DFT results

r²SCAN gives Pd5SnTe [P4/mmm] a rigidity modulus of 25.4 GPa, a Young's modulus (Y) of 71.7 GPa, a Poisson's coefficient ν of 0.41, a calculated density of 10.4 g/cc, an incompressibility K of 136 GPa and an A^U of 4.2.
r²SCAN predicts that LaY2AlO [P4/mmm] has a rigidity modulus of 45.6 GPa, a Young's modulus (Y) of 115 GPa, a Poisson's coefficient ν of 0.26, a calculated density of 5.27 g/cc, an incompressibility K of 80.0 GPa and an A^U of 0.30.